Computed values

Calculations on the (11-20) surface plane of MoRu2Co intermetallic [P-6m2, #187] (5.4 Å film) with WC (remark: doubtful) yield a workfunction of 4.06 eV. Calculations on the (100) surface plane of calcium rhodium gallium silicide CaRh2GaSi [P4/nmm, #129] (6.2 Å film) with HSE06 yield a workfunction of 4.20 eV. With PBEsol, we obtain for the (110) surface plane of Co4ZnGa3 intermetallic [P4/mmm, #123] (10.0 Å film) a workfunction of 4.94 eV. With HSE03, we obtain for the (100) surface of CoSe2 [C2/m] (8.8 Å film) a workfunction of 5.34 eV.